1. orthorhombic SrCrMn2F8 (010) in No. 65, slab thickness = 11.1 Å: HISS (remark: not the ground state) CBM depth below vacuum 2.2 eV